Ge5Se3S3 (Cm) by LDA (remark: doubtful: it includes the strain energy of another functional's geometry) → energy of mixing from Ge5Se6 and Ge5S6 in the C2/m structure 8.165 meV/atom